Calculated properties

We ran r2SCAN meta-GGA on the (100) surface of Li8Co7IrC32O32 (space group P-43m) (no spin) and found that its surface energy per unit area is 0.20 J/m^2.

We ran r2SCAN meta-GGA on PdGe$_{64}$(02-21) (space group R-3m) and found that its surface energy per unit area is 1.07 J/m^2.

We ran r2SCAN meta-GGA on Ti$_{5}$Si(11-23) (space group R32) and found that its surface energy per unit area is 2.11 J/m^2.

When the (010) surface of MgBeSe2 (space group Pna21) is calculated with r2SCAN meta-GGA, the surface energy per unit area is 0.44 J/m^2.

When CoAlGe(0 1 0) (space group Pnma) (spin-unpolarized) is calculated with r2SCAN meta-GGA, the surface energy per unit area is 1.49 J/m^2.

We ran r2SCAN+rVV10 on BiHf$_{7}$Si$_{7}$BO$_{32}$(1 0 0) (space group P-42m) (remark: may be polar) and found that its surface energy per unit area is 1.41 J/m^2.

We ran r2SCAN meta-GGA on the (241) surface of KNa11BiNb3O16 (space group Cm) (remark: may be polar) and found that its surface energy per unit area is 0.82 J/m^2.

We ran r2SCAN meta-GGA on PdHf$_{15}$O$_{32}$(-3 1 1) (space group P1) and found that its surface energy per unit area is 1.28 J/m^2.

When Ta$_{2}$Co$_{2}$AlGe(1 1 0) (space group P-4m2) is calculated with r2SCAN meta-GGA, the surface energy per unit area is 2.40 J/m^2.

When NaPt$_{8}$(1 1 1) (space group C2/m) is calculated with r2SCAN meta-GGA, the surface energy per unit area is 1.44 J/m^2.

When Sr$_{2}$PaN$_{3}$(0 1 0) (space group Fddd) is calculated with r2SCAN meta-GGA, the surface energy per unit area is 0.71 J/m^2.

We ran r2SCAN meta-GGA on Sn$_{5}$O$_{6}$(4 0 1) (space group P2$_{1}$) and found that its surface energy per unit area is 0.49 J/m^2.

When the (112) surface of Sc2Fe3Co (space group Cmcm) is calculated with r2SCAN meta-GGA, the surface energy per unit area is 2.16 J/m^2.

When ThTaN$_{3}$(0 0 1) (space group Pmn2$_{1}$) is calculated with GGA-PBEsol, the surface energy per unit area is 1.65 J/m^2.

We ran r2SCAN meta-GGA on the (212) surface of Mg2CrN3 (space group P-1) and found that its surface energy per unit area is 0.83 J/m^2.

We ran r2SCAN+rVV10 on PrOs$_{2}$(0 1 1) (space group Ama2) and found that its surface energy per unit area is 2.02 J/m^2.

When the (131) surface of Li4ZnWO6 (space group C2/m) is calculated with r2SCAN meta-GGA, the surface energy per unit area is 0.83 J/m^2.

When CsLiS(0 0 1) (space group P4/nmm) is calculated with r2SCAN+rVV10, the surface energy per unit area is 0.18 J/m^2.

When TlV$_{4}$Se$_{6}$S$_{2}$(1 1 -1) (space group Cm) is calculated with r2SCAN meta-GGA, the surface energy per unit area is 0.23 J/m^2.

When CaScO$_{2}$(10-14) (space group R-3m) is calculated with r2SCAN meta-GGA, the surface energy per unit area is 0.84 J/m^2.

When GdCuCd$_{7}$Zn$_{7}$Te$_{8}$Se$_{8}$(3 1 -1) (space group Cm) is calculated with r2SCAN+rVV10, the surface energy per unit area is 0.46 J/m^2.

When the (311) surface of V3Ni2Si (space group Fd-3m) (no spin) is calculated with GGA-PBEsol, the surface energy per unit area is 2.59 J/m^2.

We ran r2SCAN+rVV10 on BiZnO$_{2}$Cl(1 1 0) (space group P2$_{1}$/m) and found that its surface energy per unit area is 0.53 J/m^2.

We ran r2SCAN+rVV10 on Ca$_{2}$Tl$_{3}$InN(01-12) (space group P3m1) and found that its surface energy per unit area is 0.61 J/m^2.